At the AM05 level, Ga6P3As2Sb (space group Pm) shows a calculated largest spacing between adjacent energy levels near the Fermi level of 0.424 eV and a calculated occupied-unoccupied gap of 0.424 eV.